DFT results

clean InP(110) surface, reaction Te(C2H5)2(g) → TeC2H5* + C2H5* (dissociative adsorption; TeC2H5 goes to the In atom and C2H5 to the P atom) at two bonded surface atoms (bare In and bare P), in-plane supercell area of 1.47 nm²; HSE06-D3(BJ)//r²SCAN+rVV10 (remark: r2SCAN+rVV10 missed its lab check on barriers); energy barrier relative to the adsorbed reactants 2.07 eV; transition-state energy relative to the separated reactants 0.39 eV; reverse barrier 2.48 eV